DFT results

PBE+D3 gives red bronze KMo3O9 in C2/m a site-resolved spin magnetic moment of Mo of 0.00 μ_B.